Simulation summary

amorphous WO3 with 4.1 OH/nm² (model of the native oxide on W), reaction [C4H9O3P]H* + MoCl5 → [C4H9O3P]MoCl4* + HCl at a full inhibitor layer of butylphosphonic acid (bound by BuPO3H2 + OH* → PC4H10O3* + H2O; 1.4 per nm²), less one molecule per cell,, 1.46 nm² supercell by r²SCAN+rVV10 (remark: not checked against measurements; one patch of a glass that a learned potential made) => E(separated products) − E(separated reactants) -0.19 eV
aqueous-phase reaction of H2O with the hydrogen-terminated Si10 cage that cleaves the SiF2-Si bond at an edge site representing the (100) surface, 3 additional explicit water molecules, pure water, associative mechanism by ωB97M-V/SMD//B3LYP-D4 (remark: this method missed its lab check) => gas-phase electronic term ΔE‡_gas of the Gibbs energy of activation at 25 °C 74.3 kJ/mol, solvation part of ΔG_act (continuum model, T = 25 °C) -67.7 kJ/mol, vibrational zero-point term in the activation Gibbs energy at T = 25 °C 2.6 kJ/mol, thermal correction to ΔH‡ at 25 °C (ZPE not included) 0.1 kJ/mol, −TΔS contribution to ΔG‡ at 25 °C 44.2 kJ/mol
amorphous InGaZnO4 generated with a cooling rate of 3 K/ps, O atom (neighbours Ga at 1.90 Å (which has 4 O), Zn at 1.99 Å (4 O), Zn at 2.19 Å (5 O), In at 2.25 Å (6 O)), quenched sample no. 2, free of defects, convolved with a 1 eV broadening function, energies calibrated on the observed peak of ZnO by LAK with a full core hole on r²SCAN geometries (remark: such values missed their lab check; a learned potential made the glass) => O K-edge absorption onset at a cross section of 0.25 Mb 532.30 eV, intensity-weighted mean energy of the O K-edge absorption (528–548 eV) 538.12 eV, O K-edge XAS peak position (1st of 2 peaks) 534.0 eV, O K-edge absorption peak energy (2nd of 2 peaks) 536.6 eV
(2×1)-reconstructed Si(100) surface with each dimer atom capped by one H, Cl atom (in Cl2P; bonded to P; one of 2 alike) of reacted PCl3 (split into Cl2P (on Si) and Cl (on Si)), surface coverage 0.85 nm⁻² by r²SCAN+rVV10 (remark: other products may be lower) => interatomic distance between bonded Cl and P atoms 2.08 Å, z − z(top heavy atom of the adsorbate-free surface) 2.7 Å
hydroxylated α-Al2O3(0001) surface with 15.3 bridging OH groups per nm², ordered monolayer of the aminosilane C22H49NSi (O-H* + R-SiMe2(NMe2) → O-SiMe2R* + HNMe2, R = octadecyl), molecular coverage 3.41 nm⁻², 2 per periodic cell by optB88-vdW on rev-vdW-DF2 geometries (remark: not checked against measurements) => energy of reaction per attached molecule starting from the unfunctionalised substrate and the gas (negative if downhill) -1.42 eV
gaseous Si(OMe)3(OPh)⁺, doublet, cation of: trimethoxy(phenoxy)silane by ωB97X-D3(BJ) => minimum Si–O distance between central atom and ligand 1.597 Å, largest Si–O separation between centre and ligand 1.737 Å, smallest O–Si–O bond angle 100 degrees, largest ∠O–Si–O 118 degrees
Σ3 (11-1)//(-1-15) asymmetric [1-10] tilt boundary of a rock-salt MgO bicrystal by hybrid DFT (HSE06) (remark: from thin grains and few k-points, so it can be tenths of an eV off; the two grains' band edges are offset, which narrows the gap) => calculated gap energy Eg 4.42 eV, highest occupied level relative to the bulk valence band maximum 0.11 eV, lowest unoccupied level measured from the bulk CBM -1.49 eV
adsorbate-free Mo(110), surface Mo atom (bonded to 10 Mo, and to O of the adsorbate; 0.1 Å above the adsorbate-free surface's top heavy atom) beside intact adsorbed RuCpEt(CO)2, surface coverage 0.89 nm⁻² by r²SCAN ΔSCF on r²SCAN+rVV10 geometries (remark: its lab check passed, but had no case like this) => Mo 3d5/2 BE (vs. EF, one-point calibration to experiment) 227.89 eV, ΔBE(Mo 3d5/2) vs. the substrate peak -0.01 eV, initial-state term of ΔEB(Mo 3d5/2) relative to the substrate line 0.15 eV, final-state component of the Mo 3d5/2 CLS (referenced to the substrate line) -0.16 eV